formula & theory & remark & result \\
\hline
GdTaO$_4$(001) deposited on ZnO(11$\bar{2}$0) & r2SCAN+rVV10 with HSE06 band edges & 4f levels left out & valence-band edge of GdTaO$_4$ above that of ZnO -0.670 eV; conduction-band edge of GdTaO$_4$ above that of ZnO 2.41 eV \\
Al(111)/CsICl$_2$(0001), coincidence cell 4 & r2SCAN+rVV10 & - & shortest interfacial contact distance 2.22 Å; interface dipole potential -0.720 eV \\
ZrSiSe(001) contact to SrO(100) & r2SCAN+rVV10 with HSE06 band edges & this method failed a lab check: a barrier's change between two metals on one substrate & Schottky barrier height for electrons 3.91 eV; Schottky barrier height for holes 0.868 eV \\
NdOBr(001) deposited on TiS$_2$(0001) & r2SCAN+rVV10 with HSE06 band edges & 4f levels left out & valence-band edge of NdOBr above that of TiS$_2$ -1.63 eV; conduction-band edge of NdOBr above that of TiS$_2$ 3.25 eV \\
CoCr$_2$O$_4$(110)/Cu$_2$O(110) & r2SCAN+rVV10 & - & interface separation energy 1.55 J/m2; shortest interfacial contact distance 1.82 Å; interface dipole potential 0.281 eV \\
Ag(111)/Cu$_2$HgSiSe$_4$(010) & r2SCAN+rVV10 & - & shortest interfacial contact distance 2.58 Å; interface dipole potential 0.00371 eV \\
Fm-3m TaN(100) on I4/mmm Ca4Bi2O(001) & r2SCAN+rVV10 & - & shortest interfacial contact distance 2.43 Å; interface dipole potential 0.622 eV \\
MoP$_2$(111)/TlSbTe$_2$(0001) & r2SCAN+rVV10 & - & shortest interfacial contact distance 2.83 Å; interface dipole potential 1.11 eV \\
CdZnTe$_2$(100) [zincblende (110)] deposited on CdTe(100), coincidence cell 2 & r2SCAN+rVV10 with HSE06 band edges & - & valence-band edge of CdZnTe$_2$ above that of CdTe 0.164 eV; conduction-band edge of CdZnTe$_2$ above that of CdTe 0.402 eV \\
Co$_2$Al$_9$(001)/TiN(100), coincidence cell 2 & r2SCAN+rVV10 & - & interface separation energy 1.81 J/m2; shortest interfacial contact distance 1.90 Å; contact potential 1.62 eV \\
W on AlGaAs2(110) & DFT (r2SCAN) & - & interfacial energy per unit area (γ$_{int}$) 1.89 J/m2 \\
Ta3Sb on amorphous HfO2 & DFT (r2SCAN) & a learned potential made the glass; this method failed a lab check: effective work function on HfO₂ & effective gate work function φ$_m$,eff 4.06 eV \\
PdCoO$_2$(01$\bar{1}$2)/NiAs(10$\bar{1}$0) & r2SCAN+rVV10 & - & interface separation energy 1.27 J/m2; shortest interfacial contact distance 1.89 Å; contact potential -0.0834 eV \\
LaBO$_3$(011)/WSe$_2$(0001) & r2SCAN+rVV10 & - & interface separation energy 0.402 J/m2; shortest interfacial contact distance 3.26 Å; interface dipole potential -0.262 eV \\
GaPO$_4$(0001) deposited on CaMg$_2$Bi$_2$(10$\bar{1}$1), coincidence cell 2 & r2SCAN+rVV10 with HSE06 band edges & - & valence-band edge of GaPO$_4$ above that of CaMg$_2$Bi$_2$ -5.62 eV; conduction-band edge of GaPO$_4$ above that of CaMg$_2$Bi$_2$ 0.525 eV \\
I4/mcm W5Si3(101) on Pnna BiTaO4(010) & r2SCAN+rVV10 & this method failed a lab check: work of separation & interface separation energy 1.85 J/m2 \\